DFT results

Q: What does HSE06 hybrid DFT give for a nearest-neighbor N_O–Lu_Hf pair in monoclinic hafnium(IV) oxide (P21/c) (remark: the host may rearrange around Lu_Hf–N_O(+5); Lu_Hf–N_O(+5) may not be converged; shallow levels aren't counted)?
A: The highest charge state in which the defect is stable is 5 e.

Q: What does HSE06 hybrid DFT give for a nearest-neighbor Zn_Si–C_Si pair in diamond cubic elemental silicon (Fd-3m) (remark: shallow levels aren't counted)?
A: The highest charge state in which the defect is stable is 0 e and the minimum stable charge is -2 e.